r²SCAN predicts that a (11-21) slab of transjordanite (dinickel phosphide) (outermost layer NiP, subsurface Ni) has a workfunction of 4.99 eV.

r²SCAN gives a (011) slab of CaCo2Ge4La [Amm2] (outermost layer La, subsurface Ge) a workfunction of 2.99 eV.

r²SCAN gives a (0001) slab of InPtY [P-62m] (outermost layer Y3Pt, subsurface Pt2In3) a workfunction of 3.07 eV.

r²SCAN gives a (111) slab of fluorite-type AuGa2 (outermost layer Ga, subsurface Au) a workfunction of 4.37 eV.

r²SCAN predicts that a (110) slab of Cu9Sn4Sr [I4/mcm] (outermost layer Sn, subsurface Cu) has a workfunction of 4.55 eV.

r²SCAN gives a (112) slab of In4PdSr [Cmcm] (outermost layer In, subsurface Pd) a workfunction of 3.76 eV.

r2SCAN+rVV10 gives a (100) slab of PSnSr [P4/nmm] (outermost layer half a layer of PSnSr, subsurface PSnSr) a workfunction of 3.53 eV.

r²SCAN predicts that a (110) slab of Al10GdRu2 [Cmcm] (outermost layer 2 Al, subsurface Al) has a workfunction of 4.31 eV.

r²SCAN gives a (101) slab of ThCr2Si2-type Ir2Si2Tb (outermost layer Si, subsurface Ir) a workfunction of 4.83 eV.

r²SCAN gives the (001) surface of SmCoGa5 [P4/mmm] (ending in 2 Ga over Co) a workfunction of 4.20 eV.

r²SCAN gives a (001) slab of Hf2In3Mg [Cmmm] (outermost layer Hf2In, subsurface MgIn2) a workfunction of 4.26 eV.

r²SCAN gives a (100) slab of Bi2NbTi5 [P-4m2] (outermost layer half a layer of Ti, subsurface Ti2Bi) a workfunction of 3.48 eV.

r²SCAN predicts that a (10-1) slab of Co2In5Zr4 [P2/m] (outermost layer In, subsurface In) has a workfunction of 4.51 eV.

r²SCAN predicts that a (010) slab of B3C2Nb4 [Cmcm] (outermost layer NbC, subsurface NbC and Nb) has a workfunction of 3.15 eV.

r²SCAN predicts that a (101) slab of PRu2SiSr [I4mm] (outermost layer half a layer of Sr, subsurface Ru and P) has a workfunction of 2.81 eV.

r²SCAN gives a (10-10) slab of Al3AuCa3Si2 [P-62m] (outermost layer Ca, subsurface Si) a workfunction of 2.90 eV.